compound	case	method	remark	result
amorphous InGaZnO4 of low density (5.53 g/cm³)	O atom (neighbours Ga at 1.80 Å (which has 4 O), Zn at 2.06 Å (4 O), In at 2.17 Å (6 O)), defect-free, quenched sample 1, 1 eV broadening, energy scale calibrated to ZnO's measured peak	r2SCAN with half a core hole	such values missed their lab check; a learned potential made the glass	oxygen K-edge XAS onset (0.25 Mb cross-section threshold) 531.67 eV; absorption-weighted mean photon energy ⟨E⟩ at the O K edge from 528 to 548 eV 538.51 eV; E_peak (O K-edge XAS, peak 1 of 3) 534.7 eV; O K-edge XAS peak position (peak 2 of 3) 538.5 eV; oxygen K-edge NEXAFS peak position (3rd peak out of 3) 544.9 eV
a-InGaZnO (In:Ga:Zn = 4:1:1)	O atom (neighbours In at 2.14 Å (which has 5 O), In at 2.18 Å (5 O), In at 2.22 Å (4 O), In at 2.23 Å (5 O); 2.48 Å from the defect) at an O vacancy (charge 0; the missing O was bonded to 3 In; nearest metals In at 1.5 Å, In at 1.9 Å, In at 2.9 Å, In at 3.5 Å and In at 3.7 Å), spectral broadening 1 eV, measured ZnO peak used as the energy calibration standard	LAK with a full core hole on r2SCAN geometries	such values missed their lab check; a learned potential made the glass; the structure isn't a minimum in HSE06	oxygen K-edge XAS onset (0.25 Mb cross-section threshold) 531.35 eV; absorption-weighted mean photon energy ⟨E⟩ at the O K edge from 528 to 548 eV 538.27 eV; E_peak (O K-edge XAS, peak 1 of 2) 533.2 eV; O K-edge XAS peak position (peak 2 of 2) 539.6 eV
a-In-Zn-O (cation ratio In:Zn = 1:3)	O atom (neighbours Zn at 1.94 Å (which has 4 O), Zn at 2.02 Å (5 O), Zn at 2.03 Å (4 O), Zn at 2.07 Å (4 O)), defect-free, melt-quenched sample 2, broadened by 1 eV, energy scale aligned to the experimental peak of ZnO	r2SCAN with half a core hole	such values missed their lab check; a learned potential made the glass	oxygen K-edge XAS onset (0.25 Mb cross-section threshold) 531.94 eV; absorption-weighted mean photon energy ⟨E⟩ at the O K edge from 528 to 548 eV 538.70 eV; E_peak (O K-edge XAS, peak 1 of 3) 534.6 eV; O K-edge XAS peak position (peak 2 of 3) 537.5 eV; oxygen K-edge NEXAFS peak position (3rd peak out of 3) 546.5 eV
amorphous In-Ga-Zn oxide (In:Ga:Zn = 4:2:3)	O atom (neighbours In at 2.08 Å (which has 5 O), In at 2.11 Å (6 O), In at 2.15 Å (5 O)), defect-free, quenched sample 2, 1 eV broadening, energy scale calibrated to ZnO's measured peak	r2SCAN with half a core hole	such values missed their lab check; a learned potential made the glass	oxygen K-edge XAS onset (0.25 Mb cross-section threshold) 530.91 eV; absorption-weighted mean photon energy ⟨E⟩ at the O K edge from 528 to 548 eV 538.49 eV; E_peak (O K-edge XAS, peak 1 of 3) 532.6 eV; O K-edge XAS peak position (peak 2 of 3) 539.4 eV; oxygen K-edge NEXAFS peak position (3rd peak out of 3) 544.7 eV
a-InGaZnO (In:Ga:Zn = 1:3:2)	O atom (neighbours Ga at 1.84 Å (which has 4 O), Ga at 1.88 Å (5 O), In at 2.15 Å (6 O)), defect-free, melt-quenched sample 3, broadened by 1 eV, energy scale aligned to the experimental peak of ZnO	r2SCAN with a full core hole	such values missed their lab check; a learned potential made the glass	oxygen K-edge XAS onset (0.25 Mb cross-section threshold) 532.38 eV; absorption-weighted mean photon energy ⟨E⟩ at the O K edge from 528 to 548 eV 538.77 eV; E_peak (O K-edge XAS, peak 1 of 2) 533.8 eV; O K-edge XAS peak position (peak 2 of 2) 538.0 eV
a-InGaZnO (In:Ga:Zn = 1:1:4)	O atom (neighbours Zn at 1.94 Å (which has 4 O), Zn at 1.94 Å (4 O), Zn at 1.94 Å (4 O), Zn at 2.27 Å (5 O)), defect-free, melt-quenched sample 3, broadened by 1 eV, energy scale aligned to the experimental peak of ZnO	r2SCAN with half a core hole	such values missed their lab check; a learned potential made the glass	oxygen K-edge XAS onset (0.25 Mb cross-section threshold) 531.44 eV; absorption-weighted mean photon energy ⟨E⟩ at the O K edge from 528 to 548 eV 538.77 eV; E_peak (O K-edge XAS, peak 1 of 3) 533.6 eV; O K-edge XAS peak position (peak 2 of 3) 537.0 eV; oxygen K-edge NEXAFS peak position (3rd peak out of 3) 540.3 eV
a-InGaZnO (In:Ga:Zn = 10:1:1)	O atom (neighbours In at 2.10 Å (which has 5 O), In at 2.10 Å (5 O), In at 2.19 Å (6 O)), defect-free, melt-quenched sample 2, broadened by 1 eV, energy scale aligned to the experimental peak of ZnO	r2SCAN with a full core hole	such values missed their lab check; a learned potential made the glass	oxygen K-edge XAS onset (0.25 Mb cross-section threshold) 531.14 eV; absorption-weighted mean photon energy ⟨E⟩ at the O K edge from 528 to 548 eV 537.98 eV; E_peak (O K-edge XAS, peak 1 of 4) 533.0 eV; O K-edge XAS peak position (peak 2 of 4) 535.9 eV; oxygen K-edge NEXAFS peak position (3rd peak out of 4) 537.9 eV; O K-edge XAS peak position (4th of 4 peaks) 544.7 eV
a-InGaZnO (In:Ga:Zn = 5:1:3)	O atom (neighbours Ga at 1.87 Å (which has 4 O), Zn at 2.00 Å (4 O), In at 2.15 Å (5 O), In at 2.43 Å (6 O)), defect-free, melt-quenched sample 2, broadened by 1 eV, energy scale aligned to the experimental peak of ZnO	LAK with a full core hole on r2SCAN geometries	such values missed their lab check; a learned potential made the glass	oxygen K-edge XAS onset (0.25 Mb cross-section threshold) 532.52 eV; absorption-weighted mean photon energy ⟨E⟩ at the O K edge from 528 to 548 eV 538.18 eV; E_peak (O K-edge XAS, peak 1 of 2) 534.7 eV; O K-edge XAS peak position (peak 2 of 2) 545.3 eV
a-InGaZnO (In:Ga:Zn = 1:3:6)	O atom (neighbours Zn at 1.92 Å (which has 4 O), Zn at 1.98 Å (4 O), In at 2.03 Å (5 O)), defect-free, quenched sample 4, rearranged to a lower-energy structure, broadened by 1 eV, energy axis aligned to the experimental ZnO peak	r2SCAN with half a core hole	such values missed their lab check; a learned potential made the glass	oxygen K-edge XAS onset (0.25 Mb cross-section threshold) 531.25 eV; absorption-weighted mean photon energy ⟨E⟩ at the O K edge from 528 to 548 eV 538.67 eV; E_peak (O K-edge XAS, peak 1 of 5) 534.0 eV; O K-edge XAS peak position (peak 2 of 5) 536.5 eV; oxygen K-edge NEXAFS peak position (3rd peak out of 5) 538.0 eV; O K-edge XAS peak position (4th of 5 peaks) 542.2 eV
a-Ga2O3	O atom (of a hydroxyl; neighbours Ga at 1.88 Å (which has 4 O), Ga at 1.99 Å (5 O); H at 0.983 Å; 0.98 Å from the defect) at interstitial H (charge +1; as a hydroxyl; nearest metals Ga at 2.4 Å, Ga at 2.5 Å, Ga at 2.7 Å, Ga at 3.1 Å and Ga at 3.3 Å), spectral broadening 1 eV, measured ZnO peak used as the energy calibration standard	r2SCAN with half a core hole	such values missed their lab check; a learned potential made the glass; includes a lasting rearrangement of the glass	oxygen K-edge XAS onset (0.25 Mb cross-section threshold) 534.42 eV; absorption-weighted mean photon energy ⟨E⟩ at the O K edge from 528 to 548 eV 540.57 eV; E_peak (O K-edge XAS, peak 1 of 3) 536.8 eV; O K-edge XAS peak position (peak 2 of 3) 540.2 eV; oxygen K-edge NEXAFS peak position (3rd peak out of 3) 542.4 eV
amorphous In-Ga-Zn oxide (In:Ga:Zn = 5:1:6)	O atom (neighbours In at 2.12 Å (which has 4 O), In at 2.19 Å (5 O), In at 2.26 Å (4 O), In at 2.46 Å (5 O); 2.33 Å from the defect) at an O vacancy (charge 0; the missing O was bonded to 4 In; nearest metals In at 1.5 Å, In at 2.1 Å, In at 2.2 Å, In at 2.6 Å and Zn at 3.7 Å), 1 eV broadening, energy scale calibrated to ZnO's measured peak	r2SCAN with half a core hole	such values missed their lab check; a learned potential made the glass	oxygen K-edge XAS onset (0.25 Mb cross-section threshold) 530.63 eV; absorption-weighted mean photon energy ⟨E⟩ at the O K edge from 528 to 548 eV 537.80 eV; E_peak (O K-edge XAS, peak 1 of 3) 532.4 eV; O K-edge XAS peak position (peak 2 of 3) 535.7 eV; oxygen K-edge NEXAFS peak position (3rd peak out of 3) 537.9 eV
a-In-Zn-O (cation ratio In:Zn = 1:1)	O atom (neighbours Zn at 1.93 Å (which has 5 O), In at 1.99 Å (5 O), In at 2.11 Å (6 O)), defect-free, melt-quenched sample 3, broadened by 1 eV, energy scale aligned to the experimental peak of ZnO	LAK with a full core hole on r2SCAN geometries	such values missed their lab check; a learned potential made the glass	oxygen K-edge XAS onset (0.25 Mb cross-section threshold) 531.32 eV; absorption-weighted mean photon energy ⟨E⟩ at the O K edge from 528 to 548 eV 538.43 eV; E_peak (O K-edge XAS, peak 1 of 4) 533.7 eV; O K-edge XAS peak position (peak 2 of 4) 538.1 eV; oxygen K-edge NEXAFS peak position (3rd peak out of 4) 541.1 eV; O K-edge XAS peak position (4th of 4 peaks) 546.9 eV
a-InGaZnO (In:Ga:Zn = 1:1:2)	O atom (neighbours Zn at 1.90 Å (which has 3 O), Zn at 1.98 Å (4 O), Zn at 2.00 Å (4 O), In at 2.24 Å (6 O); 2.55 Å from the defect) at an O vacancy (charge +2; the missing O was bonded to 2 In and 2 Zn; nearest metals Zn at 2.1 Å, In at 2.1 Å, In at 2.5 Å, Zn at 2.7 Å and Zn at 3.3 Å), spectral broadening 1 eV, measured ZnO peak used as the energy calibration standard	r2SCAN with half a core hole	such values missed their lab check; a learned potential made the glass	oxygen K-edge XAS onset (0.25 Mb cross-section threshold) 531.49 eV; absorption-weighted mean photon energy ⟨E⟩ at the O K edge from 528 to 548 eV 538.89 eV; E_peak (O K-edge XAS, peak 1 of 3) 535.2 eV; O K-edge XAS peak position (peak 2 of 3) 538.4 eV; oxygen K-edge NEXAFS peak position (3rd peak out of 3) 545.3 eV
a-InGaZnO (In:Ga:Zn = 2:1:2)	O atom (of a hydroxyl; neighbours Zn at 1.93 Å (which has 4 O), Zn at 2.07 Å (4 O), In at 2.43 Å (5 O); H at 0.979 Å; 0.98 Å from the defect) at interstitial H (charge +1; as a hydroxyl; nearest metals Zn at 2.4 Å, Zn at 2.5 Å, In at 2.8 Å, Ga at 3.0 Å and In at 3.1 Å), spectral broadening 1 eV, measured ZnO peak used as the energy calibration standard	r2SCAN with half a core hole	such values missed their lab check; a learned potential made the glass	oxygen K-edge XAS onset (0.25 Mb cross-section threshold) 533.68 eV; absorption-weighted mean photon energy ⟨E⟩ at the O K edge from 528 to 548 eV 539.81 eV; E_peak (O K-edge XAS, peak 1 of 2) 536.8 eV; O K-edge XAS peak position (peak 2 of 2) 539.3 eV
a-InGaZnO (In:Ga:Zn = 2:2:1)	O atom (neighbours Ga at 1.88 Å (which has 5 O), In at 2.09 Å (5 O), In at 2.23 Å (6 O)), defect-free, melt-quenched sample 1, broadened by 1 eV, energy scale aligned to the experimental peak of ZnO	r2SCAN with a full core hole	such values missed their lab check; a learned potential made the glass	oxygen K-edge XAS onset (0.25 Mb cross-section threshold) 531.62 eV; absorption-weighted mean photon energy ⟨E⟩ at the O K edge from 528 to 548 eV 538.48 eV; E_peak (O K-edge XAS, peak 1 of 2) 534.2 eV; O K-edge XAS peak position (peak 2 of 2) 536.2 eV